According to r2SCAN+rVV10, NaSiTe2 (P-421c) has a crystal density of 3.83 g cm⁻³, a formation energy with respect to competing phases of 74 meV per atom and an energy of cohesion of 3.20 eV per atom. According to r2SCAN+rVV10, CsPt3Ga4 (P4/mmm) has a crystal density of 9.30 g cm⁻³, a formation energy with respect to competing phases of 120 meV per atom, an energy of cohesion of 4.37 eV per atom and a total density of states (TDOS) at EF of 0.36 per eV per atom. At the DFT-r2SCAN level, BiNb3O10 (Fddd) shows a crystal density of 5.62 g cm⁻³, a formation energy with respect to competing phases of 208 meV per atom and an energy of cohesion of 5.80 eV per atom. At the DFT-PBEsol level, RbSc15O4 (P-6m2) shows a crystal density of 3.58 g cm⁻³ and a formation energy with respect to competing phases of 91 meV per atom. According to DFT-r2SCAN, LaOBr (P4/nmm) has a crystal density of 5.94 g cm⁻³, a formation energy with respect to competing phases of -161 meV per atom and an energy of cohesion of 6.00 eV per atom. In the lab, it shows a density of 6.11 g/cm³ (PbFCl type, X-ray density from lattice constants, X-ray diffraction). At the DFT-r2SCAN level, KZnH3 (C2/c) shows a crystal density of 2.06 g cm⁻³, a formation energy with respect to competing phases of 6 meV per atom and an energy of cohesion of 2.10 eV per atom. According to r2SCAN+U, Ca4Fe14O25 (C2) has a crystal density of 4.49 g cm⁻³ and a formation energy with respect to competing phases of 42 meV per atom. At the DFT-r2SCAN level, ScZr2N3 (P63mc) shows a crystal density of 6.30 g cm⁻³, a formation energy with respect to competing phases of 5 meV per atom, an energy of cohesion of 7.01 eV per atom and a total density of states (TDOS) at EF of 0.13 per eV per atom. According to DFT-r2SCAN, TmIrGa (Pnma) has a crystal density of 13.04 g cm⁻³, a formation energy with respect to competing phases of -30 meV per atom and a total density of states (TDOS) at EF of 0.49 per eV per atom. At the DFT-r2SCAN level, CsSrMnCrN4 (P21) shows a crystal density of 4.89 g cm⁻³, a formation energy with respect to competing phases of 162 meV per atom, an energy of cohesion of 4.11 eV per atom and a total density of states (TDOS) at EF of 0.22 per eV per atom. According to DFT-r2SCAN, Zr6Si11 (Amm2) has a crystal density of 4.76 g cm⁻³, a formation energy with respect to competing phases of 145 meV per atom, an energy of cohesion of 5.58 eV per atom and a total density of states (TDOS) at EF of 0.34 per eV per atom. At the DFT-r2SCAN level, W3B (Cmcm) shows a crystal density of 17.59 g cm⁻³, a formation energy with respect to competing phases of 77 meV per atom, an energy of cohesion of 7.65 eV per atom and a total density of states (TDOS) at EF of 0.49 per eV per atom. According to r2SCAN+rVV10, wurtzite-derived MgGeN2 has a crystal density of 4.44 g cm⁻³ and an energy of cohesion of 4.66 eV per atom. In experiments on it, the density is 4.41 g/cm³ (X-ray density, X-ray powder diffraction). According to HSE06+D3, CrAlSb2 (Imm2) has a crystal density of 6.39 g cm⁻³ and a formation energy with respect to competing phases of 141 meV per atom. According to DFT-r2SCAN, λ-CoO2 has a crystal density of 4.98 g cm⁻³, an energy of cohesion of 4.44 eV per atom and a total density of states (TDOS) at EF of 0.66 per eV per atom. At the r2SCAN+rVV10 level, CsRbNa2ZrO4 (Ima2) shows a crystal density of 4.02 g cm⁻³, a formation energy with respect to competing phases of 59 meV per atom and an energy of cohesion of 4.61 eV per atom. At the DFT-r2SCAN level, Na2SiO3 (Cmc21) shows a crystal density of 2.67 g cm⁻³, a formation energy with respect to competing phases of -47 meV per atom and an energy of cohesion of 5.11 eV per atom. When it is measured, the density is 2.61 g/cm³ (orthorhombic, 293 K). According to DFT-r2SCAN, Ga4GeAs3 (P-43m) has a crystal density of 5.22 g cm⁻³, a formation energy with respect to competing phases of 67 meV per atom, an energy of cohesion of 3.25 eV per atom and a total density of states (TDOS) at EF of 0.40 per eV per atom. At the DFT-r2SCAN level, Ni4GaN (Cmmm) shows a crystal density of 8.44 g cm⁻³, a formation energy with respect to competing phases of 93 meV per atom, an energy of cohesion of 4.50 eV per atom and a total density of states (TDOS) at EF of 0.57 per eV per atom. At the DFT-r2SCAN level, LuAgSe2 (Pnma) shows a crystal density of 7.47 g cm⁻³, a formation energy with respect to competing phases of 4 meV per atom and an energy of cohesion of 4.42 eV per atom. Measurements on LuAgSe2 (orthorhombic, AgErSe2 type, P212121) find a density of 7.64 g/cm³ (X-ray density). According to DFT-r2SCAN, Ba3HfO5 (P4/mmm) has a crystal density of 6.89 g cm⁻³, a formation energy with respect to competing phases of 12 meV per atom and an energy of cohesion of 6.23 eV per atom. At the DFT-r2SCAN level, Zr2TcFe (Fm-3m) shows a crystal density of 8.28 g cm⁻³, an energy of cohesion of 5.78 eV per atom and a total density of states (TDOS) at EF of 0.567 per eV per atom. According to DFT-r2SCAN, Cu2PdAuO4 (Pnnm) has a crystal density of 8.44 g cm⁻³, a formation energy with respect to competing phases of 73 meV per atom, an energy of cohesion of 3.86 eV per atom and a total density of states (TDOS) at EF of 0.10 per eV per atom. At the DFT-r2SCAN level, Li3Mg2NbO6 (Fddd) shows a crystal density of 3.88 g cm⁻³, a formation energy with respect to competing phases of -2 meV per atom and an energy of cohesion of 5.38 eV per atom. According to DFT-r2SCAN, CoAu7As16 (P1) has a crystal density of 8.34 g cm⁻³, a formation energy with respect to competing phases of 77 meV per atom, an energy of cohesion of 3.11 eV per atom and a total density of states (TDOS) at EF of 0.21 per eV per atom. According to DFT-r2SCAN, rock-salt NbC (Fm-3m) has a crystal density of 7.74 g cm⁻³, a formation energy with respect to competing phases of 5 meV per atom, an energy of cohesion of 7.66 eV per atom and a total density of states (TDOS) at EF of 0.35 per eV per atom. In the lab, it shows a density of 7.78 g/cm³ (theoretical density) and a cohesive energy of 8.31 eV per atom (NaCl type). According to DFT-r2SCAN, CsNaCa2Re2O10 (P4/nmm) has a crystal density of 4.46 g cm⁻³ and an energy of cohesion of 5.42 eV per atom. According to DFT-r2SCAN, KMg2V4Si8O24 (C2/m) has a crystal density of 3.22 g cm⁻³, a formation energy with respect to competing phases of 20 meV per atom, an energy of cohesion of 6.17 eV per atom and a total density of states (TDOS) at EF of 0.27 per eV per atom. At the r2SCAN+rVV10 level, KTi2W5Bi (P4/nmm) shows a crystal density of 11.33 g cm⁻³, a formation energy with respect to competing phases of 85 meV per atom, an energy of cohesion of 6.25 eV per atom and a total density of states (TDOS) at EF of 0.58 per eV per atom. According to DFT-r2SCAN, CoNi2OsIr4Pt2 (P4/mmm) has a crystal density of 18.81 g cm⁻³, a formation energy with respect to competing phases of 34 meV per atom, an energy of cohesion of 6.24 eV per atom and a total density of states (TDOS) at EF of 0.86 per eV per atom. According to r2SCAN+rVV10, Rb2P3 (Fmmm) has a crystal density of 2.81 g cm⁻³, a formation energy with respect to competing phases of -46 meV per atom and an energy of cohesion of 3.03 eV per atom. According to DFT-r2SCAN, Ho3Ni6Si2 (Im-3m) has a crystal density of 9.20 g cm⁻³, a formation energy with respect to competing phases of -14 meV per atom and a total density of states (TDOS) at EF of 0.25 per eV per atom.